1. intermetallic Ni3In2Bi (P-6m2, no. 187): BEEF-vdW volume per atom 19 Å³ per atom